Calculated properties

* amorphous InGaZnO4 of low density (5.53 g/cm³), O atom (bonded to 1 In, 2 Ga and 1 Zn at 1.84 to 2.27 Å), defect-free, quenched sample 1: DFT-r2SCAN (remark: such values missed their lab check; a learned potential made the glass) nuclear quadrupole coupling constant C_Q of ¹⁷O -2.98 MHz, EFG asymmetry parameter η 0.47